DFT results

tetragonal Zr2N2O in I4/mmm, no. 139 (+1.6% (001) biaxial strain) was studied in SevenNet-l3i5 (machine-learned potential), where its volume per atom equals 19 Å³/atom.
Within r²SCAN0, tetragonal NaCaP in P4/nmm, no. 129 is found to have a calculated Eg^dir of 3.088 eV.
Within rVV10, rhombohedral Ca2LaN2 in R-3m, no. 166 is found to have a ΔEf of -1.1 eV per atom.
monoclinic V3S5Se in Cm, no. 8 was studied in SCAN+rVV10 (remark: doubtful: it includes the strain energy of another functional's geometry), where its ΔEf equals -1.0 eV per atom.
cubic Ba2ScFeO6 in Fm-3m, no. 225 was studied in r2SCAN (remark: not the ground state), where its electron effective mass m* equals 0.95 m₀.
SnCdHgZnS4 in Pm was studied in BEEF-vdW, where its ΔEf equals -0.5 eV per atom.
Within PBEsol, tetragonal MgZn4Se5 in I-4m2, no. 119 is found to have a min. optical phonon freq. at Γ (imag. as negative) of 45.77 1/cm.
Sr2CuO3 in Immm was studied in SevenNet-0 (machine-learned potential) (remark: without LO-TO splitting), where its highest phonon wavenumber at q = 0 (without LO–TO splitting) equals 471 1/cm.
Within r2SCAN, monoclinic Sc2AlGaN4 in C2/m, no. 12 (remark: doubtful) is found to have an electron effective mass m* of 0.46 m₀.
Within HLE16, Ga5Al3TeSe7 in P3m1 is found to have an electron effective mass m* of 0.27 m₀.
Within WC, rhombohedral BaMg2Bi2O8 in R-3, no. 148 is found to have a calculated Eg^dir of 0.928 eV.
In experiments on MgTiO3 (geikielite, R-3), the band gap is 3.7 eV. Within PBEsol, orthorhombic MgTiO3 in Cmc21, no. 36 is found to have a calculated Eg^dir of 2.535 eV.